Calculated properties

PdPtNi<sub>2</sub>V<sub>2</sub> in Pmm2, no. 25 was studied in DFT (LDA), where its average DOS within approximately ±0.2 eV of the Fermi level equals 0.855 states/eV per atom.
CuAuRb<sub>2</sub>Te<sub>2</sub> in P-6m2, no. 187 was studied in DFT-PBEsol, where its E<sub>form</sub> equals -0.57 eV/atom.
CuZn<sub>2</sub> in P4/nmm, no. 129 (-3.6% (001) biaxial strain) was studied in DFT (r2SCAN), where its volume per atom equals 13.0 Å³ per atom.
TaKAs<sub>2</sub> in I-42d, no. 122 (+0.8% (001) biaxial strain) was studied in DD-r²SCANH, where its computed E<sub>g</sub>^dir equals 1.224 eV.
Within SevenNet-0 (machine-learned potential), Ag<sub>2</sub>SrS<sub>2</sub> in P-3m1, no. 164 is found to have a G<sub>VRH</sub> of 19.13 GPa, a Hill Young's modulus E<sub>H</sub> of 51.52 GPa, a C11 of 84.28 GPa, a C12 of 41.59 GPa, a C13 of 43.23 GPa and a C33 of 79.80 GPa.
ScCs<sub>2</sub>FrF<sub>6</sub> in I4/m, no. 87 was studied in DFT (r2SCAN), where its mass density equals 4.792 g cm⁻³, its mean distance to the closest neighbouring atom equals 2.316 angstrom, its lattice parameter along the a axis equals 6.717 angstrom, its lattice parameter c equals 9.951 angstrom, its mean nearest-neighbour (NN) distance of francium for a coordination number of 6 equals 2.954 angstrom and its mean nearest-neighbour (NN) distance of cesium for a coordination number of 6 equals 3.142 angstrom.
BeTe (beryllium telluride) in P-3m1, no. 164 was studied in r²SCAN+rVV10, where its volume per atom equals 23.7 Å³ per atom.
RuTi<sub>2</sub>Si<sub>2</sub> in Immm, no. 71 (+1.6% (001) biaxial strain) was studied in r²SCAN+SOC, where its volume per atom equals 15.0 Å³ per atom.
Tl<sub>4</sub>H<sub>3</sub>F in I4/mmm, no. 139 was studied in DFT (r2SCAN), where its lowest Γ-point phonon frequency excluding acoustic modes (imaginary reported as negative) equals -844.0 1/cm.
Ba3CaAu in Pm-3m was studied in DFT-PBEsol (remark: without LO-TO splitting), where its highest phonon wavenumber at q = 0 (without LO–TO splitting) equals 115 1/cm.
Hg2Zn2STe2Se in Pm was studied in DFT (r2SCAN), where its volume per atom equals 28.0 Å³ per atom.
BaMgPH in P63mc was studied in DFT (r2SCAN), where its lattice parameter along the a axis equals 4.409 angstrom, its lattice parameter c equals 11.00 angstrom, its mass density equals 3.473 g cm⁻³, its mean distance to the closest neighbouring atom equals 2.277 angstrom, its smallest first-neighbour distance of hydrogen equals 1.897 angstrom and its distance from hydrogen to the furthest atom in its first coordination sphere equals 1.897 angstrom.